Calculated properties

Mg<sub>8</sub>YAg<sub>4</sub> in #12, lithium dopant on a magnesium site (12-fold site), substitution level 1/16 | SOGGA | mean density of states in a window of roughly ±0.4 eV centred on E<sub>F</sub> 0.506 states/eV per atom
Ag<sub>2</sub>IrCu<sub>21</sub> in #10 | r2SCAN meta-GGA | mean density of states in a window of roughly ±0.4 eV centred on E<sub>F</sub> 0.323 states/eV per atom | AgCu<sub>7</sub>–IrCu<sub>7</sub> mixing energy (Pmmm endmembers as reference) 5.475 meV/atom
Zr4Bi3 in I-43d, Sb substituting for Bi, 1 in 12 | r2SCAN meta-GGA | mean density of states in a window of roughly ±0.4 eV centred on E<sub>F</sub> 0.739 states/eV per atom
TaW<sub>3</sub>SSe<sub>7</sub> in #8, neutral tungsten-on-selenium antisite (site 1 of 7), 24-atom supercell | DFT-LDA | mean density of states in a window of roughly ±0.4 eV centred on E<sub>F</sub> 0.416 states/eV per atom
Ba<sub>2</sub>PtCuSb<sub>2</sub> in #187 | r²SCAN+SOC (remark: doubtful) | mean density of states in a window of roughly ±0.4 eV centred on E<sub>F</sub> 0.364 states/eV per atom
monoclinic ReS2Se6W3 in Pm, no. 6 | EV93 | mean density of states in a window of roughly ±0.4 eV centred on E<sub>F</sub> 0.207 states/eV per atom
SrAg<sub>2</sub>GeSi in #107 | HSE06 hybrid DFT | mean density of states in a window of roughly ±0.4 eV centred on E<sub>F</sub> 0.266 states/eV per atom
Nb3Cu in P4/nmm, neutral Nb vacancy (next to 1 Cu and 13 Nb), 32-atom cell | r²SCAN+SOC | mean density of states in a window of roughly ±0.4 eV centred on E<sub>F</sub> 0.856 states/eV per atom
LaAu<sub>2</sub>Ge<sub>2</sub> in #139, copper dopant on a gold site, substitution level 1/10 | r2SCAN meta-GGA | mean density of states in a window of roughly ±0.4 eV centred on E<sub>F</sub> 0.274 states/eV per atom
Hf<sub>2</sub>Ti<sub>3</sub>C<sub>4</sub> in #12, oxygen dopant on a carbon site (next to 1 Hf and 5 Ti), substitution level 1/12 | DFT (PBEsol) | mean density of states in a window of roughly ±0.4 eV centred on E<sub>F</sub> 0.309 states/eV per atom
Ag<sub>7</sub>Al in #225, germanium dopant on an aluminum site, substitution level 1/4 | DFT (PBEsol) | mean density of states in a window of roughly ±0.4 eV centred on E<sub>F</sub> 0.253 states/eV per atom
Sc6GeAs2Te3 in P-1, neutral As-on-Te antisite (site 2 of 2), 36-atom cell | optB88-vdW | mean density of states in a window of roughly ±0.4 eV centred on E<sub>F</sub> 0.383 states/eV per atom
Mg<sub>2</sub>ZnGa<sub>9</sub> in #123, neutral magnesium self-interstitial, 24-atom supercell | DFT (PBEsol) | mean density of states in a window of roughly ±0.4 eV centred on E<sub>F</sub> 0.321 states/eV per atom
Zr<sub>6</sub>BiSb in #200, tin dopant on an antimony site, substitution level 1/8 | r²SCAN+D3(BJ) | mean density of states in a window of roughly ±0.4 eV centred on E<sub>F</sub> 1.224 states/eV per atom
SnSi3 in Pm | HSE06 hybrid DFT | mean density of states in a window of roughly ±0.4 eV centred on E<sub>F</sub> 0.064 states/eV per atom
TiTa<sub>5</sub>Al<sub>2</sub>C<sub>4</sub> in #164, vanadium dopant on a tantalum site (site 2 of 3), substitution level 1/20 | DFT (PBEsol) | mean density of states in a window of roughly ±0.4 eV centred on E<sub>F</sub> 0.269 states/eV per atom
NbRh<sub>3</sub> in #221 | rSCAN | mean density of states in a window of roughly ±0.4 eV centred on E<sub>F</sub> 0.600 states/eV per atom
Rh<sub>2</sub>AgSe<sub>4</sub> in #141, tellurium dopant on a selenium site, substitution level 1/16 | r2SCAN meta-GGA | mean density of states in a window of roughly ±0.4 eV centred on E<sub>F</sub> 0.485 states/eV per atom
TaW<sub>3</sub>Se<sub>6</sub>Te<sub>2</sub> in #187, niobium dopant on a tungsten site (next to 3 Se and 3 Te), substitution level 1/9 | rev-vdW-DF2 | mean density of states in a window of roughly ±0.4 eV centred on E<sub>F</sub> 0.364 states/eV per atom
A15 Cr3Pt in Pm-3n, Sn substituting for Pt, 25% Sn | r2SCAN meta-GGA | mean density of states in a window of roughly ±0.4 eV centred on E<sub>F</sub> 1.092 states/eV per atom
MgLa<sub>2</sub>Ni<sub>3</sub>Sb<sub>4</sub> in #115, neutral vacant nickel site (5-fold site), 30-atom supercell | r2SCAN meta-GGA | mean density of states in a window of roughly ±0.4 eV centred on E<sub>F</sub> 0.375 states/eV per atom
ZrRh<sub>3</sub>Ge<sub>2</sub> in #194, neutral vacant rhodium site (11-fold site), 36-atom supercell | HSE06 hybrid DFT | mean density of states in a window of roughly ±0.4 eV centred on E<sub>F</sub> 0.326 states/eV per atom
Ir<sub>3</sub>Rh<sub>2</sub> in #139, manganese dopant on a rhodium site, substitution level 1/10 | HSE06 hybrid DFT | mean density of states in a window of roughly ±0.4 eV centred on E<sub>F</sub> 0.769 states/eV per atom | spin polarisation of the electronic states near the Fermi level 2.85 % | cell spin magnetic moment 3.727 μ_B | maximum atom-resolved spin moment 4.188 μ_B
Fe<sub>2</sub>Co<sub>5</sub>Ni<sub>3</sub> in #156, manganese dopant on an iron site (next to 3 Co, 6 Fe and 3 Ni), doped with 25% manganese | rev-vdW-DF2 | mean density of states in a window of roughly ±0.4 eV centred on E<sub>F</sub> 1.402 states/eV per atom | spin polarisation of the electronic states near the Fermi level -21.69 % | cell spin magnetic moment 22.07 μ_B | maximum atom-resolved spin moment 2.029 μ_B
W<sub>5</sub>MoIr<sub>5</sub>Cu in #6, vanadium dopant on a tungsten site (site 5 of 5), substitution level 1/10 | DFT-LDA | mean density of states in a window of roughly ±0.4 eV centred on E<sub>F</sub> 0.638 states/eV per atom
CuZnF<sub>5</sub> in #15, neutral vacant zinc site, 28-atom supercell | DFT (PBEsol) (remark: not the ground state; doubtful: the moment doesn't fit the electron count, so bands are partly filled on this k-mesh) | mean density of states in a window of roughly ±0.4 eV centred on E<sub>F</sub> 0.382 states/eV per atom | spin polarisation of the electronic states near the Fermi level 10.99 % | cell spin magnetic moment 1.672 μ_B | maximum atom-resolved spin moment 0.277 μ_B
ScIrRh<sub>6</sub> in #225, zirconium dopant on a scandium site, substitution level 1/4 | BLYP | mean density of states in a window of roughly ±0.4 eV centred on E<sub>F</sub> 0.939 states/eV per atom
D011 nickel trialuminide, iron dopant on an aluminum site (3-fold site), doped with 8.33% iron | HSE06 hybrid DFT | mean density of states in a window of roughly ±0.4 eV centred on E<sub>F</sub> 0.175 states/eV per atom
A15 Ti<sub>3</sub>Au, cobalt dopant on a gold site, doped with 25% cobalt | HSEsol | mean density of states in a window of roughly ±0.4 eV centred on E<sub>F</sub> 0.718 states/eV per atom
V<sub>3</sub>Cr<sub>2</sub> in #139, copper dopant on a chromium site, substitution level 1/10 | HSE06 hybrid DFT | mean density of states in a window of roughly ±0.4 eV centred on E<sub>F</sub> 0.687 states/eV per atom
Hf<sub>3</sub>Rh<sub>2</sub>Al<sub>3</sub> in #189 | HSE06 hybrid DFT | mean density of states in a window of roughly ±0.4 eV centred on E<sub>F</sub> 0.371 states/eV per atom
Ca<sub>2</sub>Zn<sub>3</sub>InGa<sub>4</sub> in #115, neutral vacant calcium site, 30-atom supercell | DFT-LDA | mean density of states in a window of roughly ±0.4 eV centred on E<sub>F</sub> 0.340 states/eV per atom